DFT results

InGaZnO4 (amorphous, low density, 5.53 g/cm³), O atom (neighbours Zn at 1.86 Å (which has 3 O), In at 2.03 Å (4 O), In at 2.19 Å (6 O); 2.82 Å from the defect) at an O vacancy (charge +2; the missing O was bonded to 2 In and 1 Ga; nearest metals In at 2.4 Å, In at 2.5 Å, Ga at 2.9 Å, Ga at 3.0 Å and Zn at 3.1 Å) by r2SCAN with half a core hole (remark: such values missed their lab check; a learned potential made the glass) → change in oxygen K-edge X-ray absorption onset energy from that of the same atom without the defect -0.96 eV, ΔE_centroid (O K-edge XAS, relative to the same atom without the defect) -0.10 eV